Compound & System & Method & E(cation//cation) − E(cation//neutral) [eV] & Energy of the relaxed anion relative to the anion at the neutral geometry [eV] \\
\hline
gaseous Y(iPr)Cl2 & name: dichloro(isopropyl)yttrium & ωB97M-V//ωB97X-D3(BJ) & -0.85 & -0.17 \\